{"formula": "HfYSr2O6", "sg": "#14", "xc": "r²SCAN", "log moment slope with log volume": 0.29, "hydrostatic bulk modulus [GPa]": 129}
{"formula": "ZnLa2", "sg": "#62", "xc": "r²SCAN", "colour CIELAB (L*)": 86, "colour CIELAB (a*)": -2, "colour CIELAB (b*)": 2, "colour CIELAB (C*)": 3}
{"formula": "Gd2CaK7B15O30", "sg": "#155", "xc": "r2SCAN shifted to the HSE06 gap", "onset of direct absorption at 1 per μm [eV]": 6.75, "computed onset above band gap [eV]": 0.73, "onset of direct absorption at 10 per μm [eV]": 7.86, "direct absorption at 589 nm [per μm]": 0.00, "efficiency of an ideal solar cell 0.5 μm thick by direct absorption [%]": 0.0}
{"formula": "CdTlKCl4", "sg": "#11", "xc": "r2SCAN+rVV10", "energy of formation [eV per atom]": -1.6}